1. gaseous GeHEt, name: ethylhydridogermanium: ωB97M-V without VV10//ωB97X-D3(BJ) permanent dipole moment 0.77 D